DFT results

crystal & space group & case & method & remark & quadrupole coupling eQVzz/h of ⁹¹Zr [MHz] & field-gradient asymmetry η \\
\hline
monoclinic ZrO2 & P21/c & F on O's site, charge 0, spin 1/2, on the O site with 3 Zr at a mean 2.09 Å, about C1 symmetry, nucleus: Zr with 7 O at 2.08 to 2.27 Å, 3.25 Å from the atom with the most spin & HSE & not checked against measurements & -15.3 & 0.36 \\